Q: What does PET-MAD-S 1.6+D3(BJ) (machine-learned potential) give for Zn$_{2}$CdMgS$_{4}$ (space group Pm, monoclinic)?
A: The formation energy from the elements is -1.16 eV/atom.

Task: estimate the rev-vdW-DF2 result for MnBiS$_{3}$ (space group C2/m, monoclinic) (biaxially strained by +2.25% in the (010) plane).
Answer: magnetic moment 0.00 μ_B/atom

Task: estimate the r2SCAN meta-GGA result for Ga2SeS (space group P63mc) (+1.5% biaxial strain in the (0001) plane).
Answer: hole eff. mass (directional harmonic avg.) 0.337 mₑ

Q: What does DFT (PBE) give for SnBaSO$_{6}$ (space group F$\bar{4}$3m, cubic)?
A: The aggregate compressional wave velocity V$_{P}$ is 6.458 km/s, the transverse acoustic velocity v$_{T}$ in polycrystalline form is 3.934 km/s and the Debye characteristic temperature from elastic data is 554.6 K.

Task: estimate the Tersoff (force field) result for wurtzite ZnO (space group P63mc) (-1% uniaxial strain along [1-100]).
Answer: energy difference ΔE with respect to the unstrained lattice 0.491 meV/atom and tension-positive uniaxial stress -1.271 GPa

Q: What does PBE0 give for PrOCl (space group P4/nmm, tetragonal)?
A: The largest local spin magnetic moment μ$_{spin}$ is 1.900 μ_B.

Q: What does PET-OMAD-S (machine-learned potential) give for ZnCdO$_{2}$ (space group P$\bar{4}$m2, tetragonal) (shear strain of +1.5% between the [110] and [001] directions)?
A: The lowest ω$_{opt}$(Γ) (< 0 if imaginary) is 93.97 1/cm.

Q: What does TPSS give for GaIn$_{3}$Sb$_{4}$ (space group P3m1, trigonal) (biaxially strained by +1.5% in the (0001) plane) (remark: doubtful)?
A: The average DOS within approximately ±0.2 eV of the Fermi level is 0.033 states/eV per atom.